Simulation summary

- Mo(CO)* → Mo* + CO* on the Mo(321) surface: rev-vdW-DF2 (remark: this method puts whole depositions too far uphill) reaction energy for separately adsorbed reactants and products 0.22 eV
- methylated amorphous SiO2 (a model of SiOCH), with 2.8 Si-CH3 and 1.4 OH per nm², reaction O-H* + Al(iBu)3 → O-Al(iBu)2* + isobutane (Al(iBu)3 = triisobutylaluminium), 1.45 nm² cell: optB88-vdW//r2SCAN+rVV10 (remark: not checked against measurements; one patch of a glass that a learned potential made; the slab may have a lower form) reaction energy with the products still adsorbed, referenced to the separated reactants -3.05 eV, E(separated products) − E(separated reactants) -2.54 eV, energy required to desorb the gaseous product 0.51 eV
- CCHCH2CCCHCHC* → CCH2CHC* + CCHCHC* on Ru(0001): optB88-vdW//rev-vdW-DF2 (remark: not checked against measurements) reaction energy for separately adsorbed reactants and products -0.45 eV
- SiH2Cl2* → SiH2Cl* + Cl* on Rh(211): RPBE//rev-vdW-DF2 (remark: not checked against measurements; a bond is so stretched that an adsorbate may be little more than its pieces) reaction energy for separately adsorbed reactants and products -2.17 eV
- the reaction NiCl* → Ni* + Cl* on Si-terminated NiSi2(111): optB88-vdW//rev-vdW-DF2 (remark: this method puts whole depositions too far uphill) reaction energy for separately adsorbed reactants and products -0.23 eV
- SiCl4* dissociation into SiCl3* and Cl* on the Si-terminated (112) surface of tetragonal MoSi2 with 12.1 preadsorbed O atoms per nm², cell cross-section 1.24 nm^2: RPBE//rev-vdW-DF2 (remark: not checked against measurements; the surface itself rearranges; the layer rearranges into a lower form than its reference; the layer has a lower arrangement that the search missed; may include a further rebuilding of the surface) reaction energy for separately adsorbed reactants and products -0.05 eV
- splitting of chemisorbed OSiO into adsorbed SiO and an oxygen adatom on Al-terminated Al3Ta(110): r2SCAN+rVV10//rev-vdW-DF2 (remark: not checked against measurements) reaction energy for separately adsorbed reactants and products 0.78 eV
- bare TiN(100), reaction [C6H5N]H* + HfCl4 → [C6H5N]HfCl3* + HCl at a full inhibitor layer of aniline (bound by aniline → C6H6N* + ½ H2; 4.5 per nm²), less one molecule per cell,, 1.78 nm² cell: rev-vdW-DF2//r2SCAN+rVV10 (remark: not checked against measurements) E(separated products) − E(separated reactants) 1.18 eV
- reaction MoH* → Mo* + H* on Mo/N-terminated β-Mo2N(001): r2SCAN+rVV10//rev-vdW-DF2 (remark: this method puts whole depositions too far uphill) reaction energy for separately adsorbed reactants and products 0.31 eV
- reaction Rh(Me-amd)* → Rh* + Me-amd* on Si-terminated MnP-type RhSi(011) (axes b < a < c), Me-amd: N,N'-dimethylacetamidinate: optB88-vdW//rev-vdW-DF2 (remark: this method puts whole depositions too far uphill) reaction energy for separately adsorbed reactants and products 0.27 eV
- AlH2* → AlH* + H* on Cu(111): RPBE//rev-vdW-DF2 (remark: this method puts whole depositions too far uphill) reaction energy for separately adsorbed reactants and products -0.18 eV
- adsorbate-free anatase TiO2(101), etch step *Ti + *OH + HF(g) → *Ti-F + H2O(g) (HF turning OH into H2O; once the site has reacted with 1 HF), 1.16 nm^2 surface supercell: r2SCAN+rVV10 (remark: not checked against measurements; other bonds change too) best-site net reaction energy including product desorption, relative to the separated reactants -0.31 eV
- *CHNH → *CNH + *H on the Ni/Si-terminated NiSi(111) facet: rev-vdW-DF2 (remark: not checked against measurements) reaction energy for separately adsorbed reactants and products 0.42 eV
- β-Si3N4(0001) with mixed OH/NH termination (6.0 and 6.0 groups per nm², respectively), reaction N-H* + hexyne → N-(hexyne·H)* (hexyne = 3-hexyne), simulation cell cross-section 1.50 nm²: ωB97M-V//r2SCAN+rVV10 (remark: not checked against measurements; the slab has a lower form) reaction energy with the products still adsorbed, referenced to the separated reactants -0.38 eV
- H-covered Si(001)-2×1, with one Sb atom in the nearest like top site that isn't bonded to the site, reaction H* + H* → H2(g) (recombinative desorption) at the two atoms of one dimer (Si-H and Si-H), Sb with no H attached, in-plane cell area 2.36 nm2: r2SCAN+rVV10 (remark: not checked against measurements) ΔE to the non-interacting products (reaction energy) 2.22 eV, ΔEr to the adsorbed product state, prior to desorption 2.17 eV, energy of desorption of the gaseous product 0.05 eV
- clean W(110), reaction [S]* + Mo(NMe2)4 → NMe2* + [S]Mo(NMe2)3* (Mo(NMe2)4 = tetrakis(dimethylamido)molybdenum) at a full inhibitor layer of butanethiol (bound by BuSH → C4H9* + S* + ½ H2; 2.7 per nm²), less one molecule per cell,, simulation cell cross-section 1.48 nm²: optB88-vdW//r2SCAN+rVV10 (remark: not checked against measurements) reaction energy with the products still adsorbed, referenced to the separated reactants -1.03 eV, E(separated products) − E(separated reactants) 1.73 eV
- the reaction Hacac* → acac* + H* on Ir(111), Hacac: acetylacetone (enol), acac: acetylacetonate: RPBE//rev-vdW-DF2 (remark: not checked against measurements) reaction energy for separately adsorbed reactants and products -0.14 eV